Simulation summary

Hg2CdZnS4 (space group P2), temperature: 300, doping: 19 | a constant relaxation time in r2SCAN with spin-orbit coupling | n-type Seebeck coefficient S (10¹⁹ cm⁻³, 300 K, CRTA) -71 μV/K | CRTA Seebeck coefficient α at nh = 10¹⁹ cm⁻³ and T = 300 K 348 μV/K